[r2SCAN meta-GGA] ZrSi2 in #63, neutral Si-site vacancy (V_Si), energetically preferred site on the Si sublattice, atom removed to a reservoir of elemental silicon (remark: not checked against measurements): formation energy = 0.84 eV